Compound & Space group & System & Method & Remark & Result \\
\hline
B2 LuMg & - & cell and coordinates from the r²SCAN meta-GGA & LAK + Boltzmann transport with a constant mean free path & not checked against measurements & orbital MR (B ⊥ I, Bλ = 100 T nm, three-axis average) 1.1 %; orbital MR (B ⊥ I, Bλ = 1000 T nm, three-axis average) 25 %; orbital Δρ$_{∥}$/ρ$_{0}$ averaged over three axes at Bℓ = 100 T·nm 0.53 %; orbital Δρ$_{∥}$/ρ$_{0}$ averaged over three axes at Bℓ = 1000 T·nm 5.6 % \\
two-atom system of uncharged Kr and Ta in free space & - & lowest-lying state found, classical elastic scattering, repulsive part of the interaction, vs. relative kinetic energy & scalar-relativistic r²SCAN & not checked against measurements & momentum-transfer cross section at 100 eV 5.10 Å²; momentum-transfer cross section at 300 eV 3.20 Å²; momentum-transfer cross section at 1000 eV 1.78 Å²; momentum-transfer cross section at 3000 eV 0.989 Å² \\
diamond cubic Si & No. 227 & monovacancy, ground-state configuration in each charge state & hybrid DFT (HSE06) & the spin is unsure & relaxation volume of the defect with charge 0 -23.4 Å3; minimum dE_f/dε over defect orientations for biaxial tensile strain in the (001) plane, charge state 0 57 meV/%; biaxial strain coefficient of the defect formation energy ((001) plane, tensile positive), highest value over all orientations, charge state 0 425 meV/%; minimum ∂E$_{form}$/∂ε over orientations, uniaxial tension along [110] with lateral relaxation, charge state 0 27 meV/%; highest slope of formation energy vs. tensile strain among defect orientations, uniaxial stress along [110], charge 0 199 meV/% \\
pristine iridium (111) substrate & - & C atom (in C3H9AlN; bonded to 3 H and N; one of 3 alike) of reacted AlH3(NMe3) (split into C3H9AlN (on Ir) and 3 × H (on Ir)), coverage = 0.98/nm2 & PBEsol ΔSCF on r²SCAN+rVV10 geometries & its lab check passed, but had no case like this; other products may be lower; the hole is probably overscreened in this small cell; a charge-transfer final state, so the main line may lie higher & C 1s core-level binding energy relative to E$_{F}$ (calibrated against one experimental peak) 287.53 eV \\
third transition state in the aqueous cleavage of the Ge-Ge bond of Ge(GeH3)(OH)2-GeH3 (a cluster model of germanium) by HF with HCl & - & 3 further explicit waters, etchant at 1 mol/L, its parts already together, associative path; at this point: 2 H transfers & ωB97M-V/SMD//B3LYP-D4 & - & IAO charge on the central Ge atom 1.39 e; leaving-germanium IAO charge -0.27 e \\
H-covered Ge(110) & - & reaction SnH4(g) + H* → SnH3* + H2(g) (exchange with a surface group; the two bonds swap partners) at a surface Ge atom, 1.36 nm² cell & ωB97M-V//r²SCAN+rVV10 & not checked against measurements; other bonds change too; the product isn't quite the equation's & energy barrier of the reverse surface reaction, from adsorbed products 1.79 eV \\
reaction Al(C2H5)2(dmap)* → Al(C2H5)(dmap)* + C2H5* on Al-terminated θ-CuAl2(001) & - & dmap: 1-dimethylamino-2-propoxide & rev-vdW-DF2 & this method puts whole depositions too far uphill & energy change of the surface reaction, each species adsorbed on its own -0.15 eV \\
a free-standing (111) film of 5 cation layers cut from monoclinic (P21/c) Hf0.5Zr0.5O2 & - & Hf and Zr in alternate planes, with 2 × (O replaced by NH) on each face per 49 Å² cell & r²SCAN+rVV10 & not checked against measurements & ECoN in cation layer 1 from the surface (mean of both sides) 5.6; ECoN in cation layer 2 from the surface (mean of both sides) 6.7; ECoN in cation layer 3 from the surface (mean of both sides) 6.7 \\
gas-phase reaction SrH2 → SrH + H & - & - & a collision-limit estimate on ωB97M(2)//PBE0-D3(BJ) & not checked against measurements & log10(k∞,max/s⁻¹) at 200 °C -9.6; log10(k∞,max/s⁻¹) at 300 °C -5.2; log10(k∞,max/s⁻¹) at 400 °C -2.1 \\
a single Mn adatom on Cu(111) & - & unreacted with the surface & r²SCAN+rVV10 & this method missed its lab check & energy gain on adsorption of an isolated atom, E(slab) + E(free atom) − E(adatom/slab) 2.71 eV \\
interstitial Cl in amorphous In-Zn oxide (In:Zn = 1:5) & - & at a site where it rests at charge -1 as a chloride ion, with Cl bonded to Zn at 2.44 Å, Zn at 2.59 Å, In at 2.72 Å, Zn at 2.78 Å, Fermi level at the conduction band minimum, against ½Cl2 & HISS & a learned potential made the glass; not checked against measurements; one site in one model & E$_{f}$ (q = -1) -0.61 eV \\
single-silanol-terminated (101) surface of α-cristobalite SiO$_{2}$ with a hydroxyl density of 4.9 nm⁻² & - & etch step (*O)3Si(CH3) + HF(g) → (*O)3SiF + CH4(g) (HF replacing CH3), 1.63 nm² surface cell & RPBE//r²SCAN+rVV10 & not checked against measurements & adsorption energy ΔE$_{ads}$ of the unreacted species (more negative = more strongly bound) -0.30 eV; energy of the separated products relative to the separated reactants -1.42 eV; overall reaction energy at the best site identified (reactants and products both separated) -1.49 eV; energy change on forming the adsorbed products from the separated reactants -1.37 eV; E$_{des}$ of the gaseous product -0.05 eV \\